Calculated properties

1. Ba3Sb2O [Cmcm]: r²SCAN+rVV10 magnetic moment per atom 0.0 μ_B/atom
2. CuInTeS [I2_12_12_1]: r²SCAN+rVV10 average volume per atom 25 Å³ per atom
3. MnPt4Cu3 [I4/mmm]: r²SCAN magnetic moment per atom 0.0 μ_B/atom
4. AlSb3O6 [Cmc2_1]: DD-RSH-CAM calculated DD-RSH-CAM band gap 4.92 eV
5. Tl2Hg3Se4 [C2/c], (201)-oriented surface: r²SCAN+rVV10 surface energy 0.4 J m-2
6. MgRh2S4 [Fd-3m]: r²SCAN magnetic moment per atom 0.0 μ_B/atom
7. Sc6CoSb2 [P-62m]: r²SCAN+rVV10 magnetic moment per atom 0.4 μ_B/atom
8. Ba8SrAu4TaO16 [P1]: HSE06 calculated bandgap energy 1.6 eV
9. CeRhAsN [P4/nmm]: r²SCAN calculated bandgap energy 0.0 eV
10. cobalt(II) niobate [P4_2/mnm]: r²SCAN+rVV10 maximum magnetic moment on an individual atom 2.55 μB, magnetization 0.00 T, magnetic energy difference ΔE = E_other − EFM (lowest-energy other order) -5 meV per magnetic atom
11. Ca2Ir [I4/mcm], (100) surface: r²SCAN surface energy 0.8 J m-2
12. Ni3Pt4 [R3]: r²SCAN enthalpy of formation -0.1 eV/atom
13. Sc36CP12S24 [Pmm2], treated as non-magnetic: r²SCAN average volume per atom 18 Å³ per atom
14. Sc5HfC4 [C2/m]: r²SCAN modulus of rigidity 88 GPa, Young's modulus 212 GPa
15. La5AsSe4 [I4/mmm]: r²SCAN+rVV10 magnetic moment per atom 0.0 μ_B/atom
16. MgIn2N2 [R-3m], neutral N vacancy: r²SCAN total magnetic moment change ΔM upon vacancy formation 0.00 μB
17. Ag4CdGe2S7 [Cc]: DD-r²SCANH with spin-orbit coupling calculated bandgap energy 2.1 eV
18. ScTaGe [P4/nmm]: PBEsol volumetric mass density 8.94 g/cc, E_hull (compound itself excluded from the hull) 7 meV/atom, electronic density of states at the Fermi level N(EF) 1.11 per eV per atom
19. Mg2Si [Pnma]: r²SCAN modulus of rigidity 32 GPa, Young's modulus 81 GPa; vs measured: Mg2Si (Fm-3m): shear modulus = 47.6 GPa (Voigt average from measured stiffnesses); Mg2Si (antifluorite, Fm-3m): Young's modulus = 120 GPa
20. PbMg7Sc16O32 [P-43m]: r²SCAN, at 300 K with vibrations mean atomic volume at room temperature (r²SCAN, lattice vibrations included) 12.37 Å³ per atom
21. TaRuP [Pnma], (210)-oriented surface: r²SCAN electron work function 4.5 eV
22. τ-boride Ti2Co21B6: r²SCAN magnetic moment per atom 0.9 μ_B/atom
23. As8Te3 [R-3m]: r²SCAN+D4 modulus of rigidity 25 GPa, Young's modulus 61 GPa
24. AZTS [I-4]: r²SCAN+rVV10 K0 65 GPa
25. In2ThSe3 [P21/m], (20-1) surface: r²SCAN+rVV10 surface energy 0.2 J m-2
26. Zn8MnAl15O32 [C2/m]: r²SCANh volumetric mass density 4.71 g/cc, E_hull (compound itself excluded from the hull) 6 meV/atom
27. SrCaSi [Pnma]: r²SCAN+rVV10 calculated bandgap energy 0.7 eV
28. Ti3N2H [P-3m1], (10-12)-oriented surface: the study of adsorption in HSE06 (starting from r²SCAN's structures) energy of adsorption of OH from the Heyd–Scuseria–Ernzerhof (HSE06) functional -1.85 eV, HSE06 adsorption energy of Cl -2.40 eV, atomic chlorine adsorption energy minus OH adsorption energy with the HSE06 hybrid functional -0.556 eV
29. Ag2Al2Te3Se [C2], (101) surface: r²SCAN+rVV10 surface energy 0.5 J m-2
30. CuCd2InS4 [I-42m]: r²SCAN K0 66 GPa
31. Ti2Pd2Pt [Cmcm], (001) surface, slab: large: RPBE adsorption energy of OH calculated with the RPBE functional -1.62 eV
32. La3Bi2S [P-3m1], (10-12)-oriented surface: r²SCAN electron work function 3.1 eV